First-principles data

Calculations on the reaction N-SiHCl2* + NH2 → N-SiHCl(NH2)* + Cl (ligand's substitution by a radical; following N-H* + SiHCl3 → N-SiHCl2* + HCl; the grafted Si is bonded to one NH of the surface) on β-Si3N4(0001) with 6.0 NH2 and 6.0 NH per nm² (1.50 nm² cell) with transition-state theory on r2SCAN+rVV10 (remark: not checked against measurements; a barrierless path may exist; a higher saddle may lie on the way; a lower path may exist; the products lie above the transition state) yield a log10 of the rate of crossing the barrier in s⁻¹ (from the gas at 1 Torr, per free site, 200 °C) of -0.1, a log10 of the rate of crossing the barrier in s⁻¹ (from the gas at 1 Torr, per free site, 300 °C) of 0.4 and a log10 of the rate of crossing the barrier in s⁻¹ (from the gas at 1 Torr, per free site, 400 °C) of 0.7.

With hybrid DFT (HSE06), we obtain for Ga on Hf's site near the interface of amorphous HfO2 on amorphous InGaZn4O7 (6.0 Å into the amorphous HfO2 from interface 2, at a site bonded to 6 O) (remark: one site in one model; involves a charge at which the stack's own anions bond to each other; not converged with the cell's size; this method missed its lab check) an effective correlation energy U (charge +2) of 0.10 eV.